Simulation summary

We ran DFT-r2SCAN on TiOF (P4/mmm) (element: Li) and found that its mean binding energy of Li in the voids is 0.73 eV per atom, its mean voltage on filling with Li is 0.73 V, its swelling on filling with Li is 38.0 % and its energy above rivals once filled with Li is 270 meV per atom. When MgCr<sub>2</sub>O<sub>7</sub> (C2) (element: Li) is calculated with DFT-r2SCAN, the mean binding energy of Li in the voids is 3.18 eV per atom, the mean voltage on filling with Li is 3.18 V, the swelling on filling with Li is -1.5 %, the energy above rivals once filled with Li is 84 meV per atom and the mean voltage of filling it with Li is 3.18 V. When CuSO4 (Cmcm) (element: Li) is calculated with DFT-r2SCAN, the mean binding energy of Li in the voids is 3.05 eV per atom, the mean voltage on filling with Li is 3.05 V, the swelling on filling with Li is 14.7 %, the Li atoms taken up per formula unit is 0.5 and the energy above rivals once filled with Li is 50 meV per atom. We ran r²SCAN+U on AgVF<sub>6</sub> (R-3) (element: Li) and found that its mean binding energy of Li in the voids is 4.36 eV per atom, its mean voltage on filling with Li is 4.36 V, its swelling on filling with Li is 9.8 %, its Li atoms taken up per formula unit is 1 and its energy above rivals once filled with Li is 26 meV per atom. When MnF<sub>3</sub> (C2/c) (element: Li) is calculated with r²SCAN+U, the mean binding energy of Li in the voids is 4.08 eV per atom, the mean voltage on filling with Li is 4.08 V, the swelling on filling with Li is 7.4 %, the Li atoms taken up per formula unit is 0.5 and the energy above rivals once filled with Li is 29 meV per atom. We ran r²SCAN+U on CoVO<sub>4</sub> (Cmcm) (element: Li) and found that its mean binding energy of Li in the voids is 4.08 eV per atom, its mean voltage on filling with Li is 4.08 V, its swelling on filling with Li is 17.8 %, its Li atoms taken up per formula unit is 1 and its energy above rivals once filled with Li is 4 meV per atom. When Fe<sub>2</sub>F<sub>7</sub> (Imma) (element: Li) is calculated with r²SCAN+U, the mean binding energy of Li in the voids is 6.09 eV per atom, the mean voltage on filling with Li is 6.09 V, the swelling on filling with Li is 8.4 %, the Li atoms taken up per formula unit is 0.5 and the energy above rivals once filled with Li is 56 meV per atom. When Mn3CrO8 (P1) (element: Li) is calculated with r²SCAN+U, the mean binding energy of Li in the voids is 3.69 eV per atom, the mean voltage on filling with Li is 3.69 V, the swelling on filling with Li is 4.7 %, the Li atoms taken up per formula unit is 1 and the energy above rivals once filled with Li is 42 meV per atom. When LiLaTi<sub>2</sub>O<sub>6</sub> (Pmmm) (element: Li) is calculated with DFT-r2SCAN, the mean binding energy of Li in the voids is 0.98 eV per atom, the mean voltage on filling with Li is 0.98 V, the swelling on filling with Li is 3.9 %, the energy above rivals once filled with Li is 62 meV per atom and the largest strain on filling it with Li is 2.8 %. When CaNiTeO<sub>6</sub> (P312) (element: Li) is calculated with r²SCAN+U, the mean binding energy of Li in the voids is 3.54 eV per atom, the mean voltage on filling with Li is 3.54 V, the swelling on filling with Li is 1.7 %, the Li atoms taken up per formula unit is 1 and the energy above rivals once filled with Li is 32 meV per atom. We ran r²SCAN+U on FeAlNbO6 (P1) (element: Li) and found that its mean binding energy of Li in the voids is 5.23 eV per atom, its mean voltage on filling with Li is 5.23 V, its swelling on filling with Li is 1.1 %, its energy above rivals once filled with Li is 57 meV per atom and its mean voltage of filling it with Li is 5.23 V. When GdV(BO<sub>3</sub>)<sub>2</sub> (R-3) (element: Li) is calculated with DFT-r2SCAN, the mean binding energy of Li in the voids is 1.17 eV per atom, the mean voltage on filling with Li is 1.17 V, the swelling on filling with Li is 11.7 %, the energy above rivals once filled with Li is 83 meV per atom and the largest strain on filling it with Li is 35.2 %. We ran r²SCAN+U on CaMn(BO<sub>3</sub>)<sub>2</sub> (R-3) (element: Li) and found that its mean binding energy of Li in the voids is 2.86 eV per atom, its mean voltage on filling with Li is 2.86 V, its swelling on filling with Li is 13.4 %, its energy above rivals once filled with Li is 37 meV per atom and its mean voltage of filling it with Li is 2.86 V. When CaMnF<sub>6</sub> (R-3) (element: Li) is calculated with r²SCAN+U, the mean binding energy of Li in the voids is 4.26 eV per atom, the mean voltage on filling with Li is 4.26 V, the swelling on filling with Li is 6.3 %, the Li atoms taken up per formula unit is 1 and the energy above rivals once filled with Li is 53 meV per atom. We ran DFT-r2SCAN on LiTiVO<sub>4</sub> (P4<sub>1</sub>22) (element: Li) and found that its mean binding energy of Li in the voids is 1.69 eV per atom, its mean voltage on filling with Li is 1.69 V, its swelling on filling with Li is -0.8 %, its Li atoms taken up per formula unit is 1 and its energy above rivals once filled with Li is -15 meV per atom. We ran r²SCAN+U on CrO<sub>2</sub> (Pbcn) (element: Li) and found that its mean binding energy of Li in the voids is 3.11 eV per atom, its mean voltage on filling with Li is 3.11 V, its swelling on filling with Li is 17.4 %, its energy above rivals once filled with Li is 101 meV per atom and its mean voltage of filling it with Li is 3.11 V. When LiGd<sub>2</sub>MoO<sub>6</sub> (P-1) (element: Li) is calculated with DFT-r2SCAN, the mean binding energy of Li in the voids is 1.09 eV per atom, the mean voltage on filling with Li is 1.09 V, the swelling on filling with Li is 1.9 %, the energy above rivals once filled with Li is 74 meV per atom and the largest strain on filling it with Li is 5.8 %. When spinel LiV<sub>2</sub>O<sub>4</sub> (element: Li) is calculated with r²SCAN+U, the mean binding energy of Li in the voids is 2.40 eV per atom, the mean voltage on filling with Li is 2.40 V, the swelling on filling with Li is 2.3 %, the energy above rivals once filled with Li is 6 meV per atom and the largest strain on filling it with Li is 2.0 %. We ran r²SCAN+U on CoF<sub>4</sub> (R-3) (element: Li) and found that its mean binding energy of Li in the voids is 6.52 eV per atom, its mean voltage on filling with Li is 6.52 V, its swelling on filling with Li is 0.8 %, its energy above rivals once filled with Li is 39 meV per atom and its mean voltage of filling it with Li is 6.52 V. We ran r²SCAN+U on Cr<sub>2</sub>VO<sub>7</sub> (P1) (element: Li) and found that its mean binding energy of Li in the voids is 3.84 eV per atom, its mean voltage on filling with Li is 3.84 V, its swelling on filling with Li is -2.4 %, its Li atoms taken up per formula unit is 1 and its energy above rivals once filled with Li is 45 meV per atom. When MnO<sub>2</sub> (I4/m) (element: Li) is calculated with r²SCAN+U, the mean binding energy of Li in the voids is 3.12 eV per atom, the mean voltage on filling with Li is 3.12 V, the swelling on filling with Li is 7.8 %, the Li atoms taken up per formula unit is 0.5 and the energy above rivals once filled with Li is 58 meV per atom. When DyVO4 (I41/amd) is calculated with DFT-r2SCAN (remark: 4f levels left out), the mean binding energy of Li in the voids is 1.31 eV per atom, the swelling on filling with Li is 5.0 %, the mean voltage on filling with Li is 1.31 V, the Li atoms taken up per formula unit is 1 and the energy above rivals once filled with Li is 71 meV per atom. When FeNbVO<sub>6</sub> (P4<sub>2</sub>nm) (element: Li) is calculated with r²SCAN+U, the mean binding energy of Li in the voids is 2.31 eV per atom, the mean voltage on filling with Li is 2.31 V, the swelling on filling with Li is 12.4 %, the Li atoms taken up per formula unit is 2 and the energy above rivals once filled with Li is 66 meV per atom. We ran r²SCAN+U on SrMn(AsO<sub>4</sub>)<sub>2</sub> (P-3) (element: Li) and found that its mean binding energy of Li in the voids is 3.74 eV per atom, its mean voltage on filling with Li is 3.74 V, its swelling on filling with Li is 10.9 %, its Li atoms taken up per formula unit is 2 and its energy above rivals once filled with Li is 12 meV per atom. When tetragonal zircon BiVO<sub>4</sub> (element: Li) is calculated with DFT-r2SCAN, the mean binding energy of Li in the voids is 1.49 eV per atom, the mean voltage on filling with Li is 1.49 V, the swelling on filling with Li is 6.1 %, the Li atoms taken up per formula unit is 1 and the energy above rivals once filled with Li is 156 meV per atom. When Li4PrZnSb3 (R3m) (element: Li) is calculated with r²SCAN+rVV10 (remark: 4f levels left out), the mean binding energy of Li in the voids is 0.32 eV per atom, the mean voltage on filling with Li is 0.32 V, the swelling on filling with Li is 0.7 %, the energy above rivals once filled with Li is 78 meV per atom and the size of the change of volume for each Li atom added is 1.3 Å³. We ran DFT-r2SCAN on VO(AsO<sub>4</sub>) (Cc) (element: Li) and found that its mean binding energy of Li in the voids is 3.63 eV per atom, its mean voltage on filling with Li is 3.63 V, its swelling on filling with Li is -3.4 %, its Li atoms taken up per formula unit is 1 and its energy above rivals once filled with Li is -1 meV per atom. When CaCoF<sub>6</sub> (R-3) (element: Li) is calculated with r²SCAN+U, the mean binding energy of Li in the voids is 5.88 eV per atom, the mean voltage on filling with Li is 5.88 V, the swelling on filling with Li is 10.5 %, the Li atoms taken up per formula unit is 1 and the energy above rivals once filled with Li is 40 meV per atom. When Gd<sub>2</sub>VO<sub>4</sub>(AsO<sub>4</sub>) (I-4m2) is calculated with DFT-r2SCAN, the mean binding energy of Li in the voids is 1.06 eV per atom, the swelling on filling with Li is 3.1 %, the mean voltage on filling with Li is 1.06 V, the Li atoms taken up per formula unit is 1 and the energy above rivals once filled with Li is 95 meV per atom. When Cr2TiO8 (C2/m) (element: Li) is calculated with r²SCAN+U, the mean binding energy of Li in the voids is 3.60 eV per atom, the mean voltage on filling with Li is 3.60 V, the swelling on filling with Li is -5.9 %, the Li atoms taken up per formula unit is 1 and the energy above rivals once filled with Li is 66 meV per atom. When ThVO4 (I41/amd) (element: Li) is calculated with DFT-r2SCAN, the mean binding energy of Li in the voids is 1.17 eV per atom, the mean voltage on filling with Li is 1.17 V, the swelling on filling with Li is 5.1 %, the Li atoms taken up per formula unit is 1 and the energy above rivals once filled with Li is 220 meV per atom. We ran DFT-r2SCAN on GdCu<sub>6</sub>O<sub>8</sub>Cl (Fm-3m) and found that its mean binding energy of Li in the voids is 2.49 eV per atom, its swelling on filling with Li is 5.9 %, its mean voltage on filling with Li is 2.49 V, its Li atoms taken up per formula unit is 1 and its energy above rivals once filled with Li is 52 meV per atom.